Calculated properties

Ga1 Ge4 La2 Rh3 [P-4m2] | r²SCAN | Vzz(La) 4.81 ×10²¹ V/m² | asymmetry parameter η of the La EFG tensor 0.88 | magnitude of the La quadrupole coupling constant 23.9 MHz | highest La NQR frequency 4.70 MHz | Vzz(Ga) -4.70 ×10²¹ V/m² | asymmetry parameter η of the Ga EFG tensor 0.00
C12H34Cl2N2O2 [P-1] | r2SCAN+rVV10 | computed lowest direct bandgap 6.15 eV